{"compound": "tetragonal Na4MgAu", "space_group": "I422", "system": "biaxial ε∥ = +3%, (110) plane", "method": "PBE", "computed VBM–CBM gap [eV]": 0.00}
{"compound": "trigonal Si2CGe", "space_group": "P3m1", "system": "biaxial ε∥ = +0.5%, (0001) plane", "method": "GFN1-xTB (tight binding)", "DOS within ~0.4 eV of EF [states/eV per atom]": 0.100, "energy relative to the unstrained structure [meV/atom]": 0.475, "average in-plane stress (tensile positive) [GPa]": 0.967}